- WMoO6, sheet, +1% uniaxial strain in its plane, at right angles to a shortest lattice vector: GGA-PBE electron effective mass m* 0.61 m₀
- GeSi3O8 (P2/m): PBE+D3(BJ) electron effective mass m* 0.47 m₀